Simulation summary

compound & theory & remark & result \\
\hline
gas-phase reaction TeH(NiPr2) → Te + HNiPr2 & CCSD(T)//PBE0-D3(BJ) & not checked against measurements; the products need a change of spin & enthalpy of activation at 298 K (one step) 127.1 kJ mol⁻¹ \\
gas-phase reaction Ge2H6 → GeH(GeH3) + H2 & ωB97M-V//PBE0-D3(BJ) in PySCF & this method missed its lab check & enthalpy of activation at 298 K (one step) 194.2 kJ mol⁻¹ \\
metathesis reaction CuCl + SiH(CH₃)₃ → CuH + SiCl(CH₃)₃ in the gas phase & PBE0-D3(BJ)//ωB97X-D3(BJ) & not checked against measurements; the saddle lies below the separated products & enthalpy of activation at 298 K (singlet pathway, from separated reactants) -15.8 kJ mol⁻¹ \\
gas-phase reaction PH2(OSiMe3) → PH + SiMe3(OH) & CCSD(T)//PBE0-D3(BJ) & not checked against measurements; the products need a change of spin & enthalpy of activation at 298 K (one step) 271.2 kJ mol⁻¹ \\